Simulation summary

crystal & symmetry & system & theory & remark & result & experiment \\
\hline
ScTaO4 & P-4m2 & - & GGA-PBE & doubtful & electron effective mass 0.69 mₑ & - \\
W$_2$MoN$_3$ & P3m1, no. 156 & - & GGA-PBE & - & V/N 11.9 Å3/atom & - \\
WS2 & P63/mmc & +4.5% biaxial strain in the (0001) plane & SevenNet-l3i5+D3(BJ) (machine-learned potential) & - & strain energy 58.33 meV atom⁻¹; average in-plane stress (tensile positive) 11.18 GPa & - \\
Ge$_5$C & P$\bar{6}$2m, no. 189 & +2% biaxial strain in (0001), no Poisson relaxation & GGA-PBE & - & mean distance to the closest neighbouring atom 2.135 Å; shortest Ge–neighbor distance in the first coordination shell 2.097 Å; distance from Ge to its farthest first-shell neighbor 2.534 Å & - \\
HfSn$_3$S$_8$ & R$\bar{3}$m, no. 166 & - & GGA-PBE & - & theoretical bandgap energy 0.71 eV & - \\
hexagonal cadmium monosulfide & - & ε$_{biax}$ = +0.8% in the (0001) plane & Stillinger-Weber (force field) & - & strain energy 1.360 meV atom⁻¹; average in-plane stress (tensile positive) 1.082 GPa & - \\
WP & I41md & - & GGA-PBEsol & - & C$_{13}$ 187.4 GPa; C$_{33}$ 348.1 GPa; C$_{44}$ 115.0 GPa; Poisson's ratio (Hill) 0.296; aggregate compressional wave velocity V$_P$ 5.845 km s⁻¹; polycrystalline shear wave velocity 3.146 km s⁻¹ & - \\
VNbO4 & Pc & -0.8% biaxial strain in the (001) plane & GGA-PBEsol & - & magnetization M 0.33 Bohr magnetons per atom & - \\
Hf$_2$CoPt$_3$Si$_4$ & P$\bar{4}$m2, no. 115 & +4.5% biaxial strain in (001), no Poisson relaxation & GGA-PBE & - & mean distance to the closest neighbouring atom 2.533 Å; shortest Hf–neighbor distance in the first coordination shell 3.077 Å; distance from Hf to its farthest first-shell neighbor 3.364 Å & - \\
Ti$_2$NbN$_3$ & P$\bar{3}$m1, no. 164 & ε$_{biax}$ = -1.5% in the (0001) plane & GGA-PBE & - & unit cell dimension a 2.991 Å; c-axis length 7.609 Å; density 6.498 g cm⁻³; mean distance to the closest neighbouring atom 2.125 Å; shortest Nb–neighbor distance in the first coordination shell 2.198 Å; distance from Nb to its farthest first-shell neighbor 2.198 Å & - \\
cubic strontium cobaltate & - & - & GGA-PBEsol & - & D(E) averaged from about 0.2 eV below to about 0.2 eV above E$_F$ 0.661 states/eV per atom; spin polarization near E$_F$ -74.80 %; largest on-site spin moment 1.820 Bohr magnetons & ordered moment = 2.5 μB (cubic perovskite, single crystal, for Co, high-pressure synthesis) \\
MgCNi3 & Pm-3m & - & revPBE & - & V/N 11.3 Å3/atom & - \\
LaAgSb$_2$ & P4/nmm, no. 129 & - & r²SCAN & - & V/N 26.8 Å3/atom & - \\
BiTaSe4 & Cmmm & - & r²SCAN & - & D(E) averaged from about 0.2 eV below to about 0.2 eV above E$_F$ 0.157 states/eV per atom & - \\
TiNbGe$_2$Si$_2$ & F222, no. 22 & - & GGA-PBEsol & - & E$_{form}$ -0.56 eV per atom & - \\
double perovskite ReCoCa₂O₆ & - & - & PBE+U & - & largest on-site spin moment 2.660 Bohr magnetons & - \\